DFT results

[r²SCAN-D4//ωB97X-D3(BJ)] gas-phase ion-pair formation e⁻ + CoCp(NMe3) → Co(NMe3)⁺ + Cp⁻ + e⁻ (remark: not checked against measurements; an electronic state is unsure): thermochemical threshold energy at 0 K = 7.72 eV